Al substituting for Sn in Cd3ZnSn2O8 in Imm2 (1 in 4) was studied in HSE12s (remark: doubtful), where its net spin moment of the cell equals 1 μB.